Calculated properties

C18H46Cl2N2O2Si2 [P-1] by r²SCAN+rVV10 -> EFG tensor eigenvalue Vzz for O 16.4 ×10²¹ V/m², EFG asymmetry (O) 0.42, magnitude of e²qQ/h at the O site 10.1 MHz, frequency of the uppermost O NQR line 2.95 MHz, EFG tensor eigenvalue Vzz for Cl 2.79 ×10²¹ V/m², EFG asymmetry (Cl) 0.70
ZnNiVO9P2 [Pnma] by r²SCAN+U -> EFG tensor eigenvalue Vzz for Zn 3.29 ×10²¹ V/m², EFG asymmetry (Zn) 0.01, magnitude of e²qQ/h at the Zn site 9.71 MHz, frequency of the uppermost Zn NQR line 2.91 MHz, EFG tensor eigenvalue Vzz for Ni -3.48 ×10²¹ V/m², EFG asymmetry (Ni) 0.59